DFT results

| Compound | Symmetry | Case | Method | Remark | Total magnetization of the cell [Bohr magnetons] | max. atomic spin moment m$_{s}$ [Bohr magnetons] |
|---|---|---|---|---|---|---|
| Ga5P2As3 | Cm | neutral As vacancy (site 1 of 2), 30-atom cell | rSCAN | doubtful: the moment doesn't fit the electron count, so bands are partly filled on this k-mesh | 0.889 | 0.190 |
| ordered CdSe$_{0.2}$Te$_{0.8}$ | R3m, No. 160 | substitutional antimony impurity at the tellurium site (SbTe) (site 1 of 4), doped with 25% antimony | PBE+D3(BJ) | doubtful | 0.129 | 0.039 |
| ordered In$_{0.375}$Ga$_{0.5}$Al$_{0.125}$N | Pm, No. 6 | substitutional carbon impurity at the nitrogen site (CN) (site 4 of 8), doped with 12.5% carbon | PBEsol+D3(BJ) | doubtful | 0.184 | 0.055 |
| ordered Cd$_{0.5}$Mg$_{0.5}$S$_{0.5}$Se$_{0.5}$ | Pmm2, No. 25 | substitutional arsenic impurity at the sulfur site (AsS), 1-in-8 replacement | LDA | - | 1 | 0.636 |
| Al$_{3}$InGa$_{2}$N$_{6}$ | P1, No. 1 | substitutional iron impurity at the aluminum site (FeAl) (site 2 of 3), 1-in-9 replacement | GGA-PBE | - | 5 | 3.444 |
| Li2NbBiO6 | R3 | neutral Li vacancy (site 2 of 2), 40-atom cell | TPSS | - | 1 | 0.161 |
| SD-Li$_{2}$PNO$_{2}$ | - | substitutional carbon impurity at the nitrogen site (CN), doped with 12.5% carbon | GGA-PBEsol | - | 1 | 0.342 |
| β-germanium nitride | P6$_{3}$/m, No. 176 | substitutional bismuth impurity at the germanium site (BiGe), 1-in-12 replacement | GGA-PBEsol | doubtful | 0.333 | 0.060 |
| Ti$_{2}$NbVO$_{8}$ | P1, No. 1 | substitutional zirconium impurity at the titanium site (Zr$_\text{Ti}$) (site 2 of 2), 1-in-6 replacement | LDA | doubtful: the moment doesn't fit the electron count, so bands are partly filled on this k-mesh | 5.77 | 1.115 |
| ordered In$_{0.6}$Al$_{0.4}$P | Cm, No. 8 | neutral aluminum vacancy (VAl) (site 1 of 2), 30-atom supercell | GGA-PBE | doubtful: the moment doesn't fit the electron count, so bands are partly filled on this k-mesh | 1.569 | 0.215 |
| Bi$_{3}$SbSe$_{3}$Te$_{3}$ | - | substitutional tin impurity at the bismuth site (SnBi) (site 1 of 3) in a sheet, 1-in-6 replacement | GGA-PBE | doubtful: the moment doesn't fit the electron count, so bands are partly filled on this k-mesh | 0.777 | 0.140 |
| cubic perovskite KNiF3 | Pm-3m | Au substituting for Ni, 1 in 6 | GGA-PBEsol | - | 1.001 | 1.520 |